First-principles data

Compound; Symmetry; Case; Method; Remark; Result
Br3Cl3Cs2GeSn; Pmmm; under biaxial strain of +3% in the (001) plane, other dimensions fixed; PBEsol; -; "mean nearest-neighbour distance 2.965 Å; shortest center-to-vertex distance in the Cl coordination polyhedron 2.581 Å; largest Cl–ligand distance in the first coordination shell 2.821 Å"
BaGeH2O4; I-42d; -; r2SCAN; doubtful; direction-averaged hole mass mh (harmonic mean) 4.634 mₑ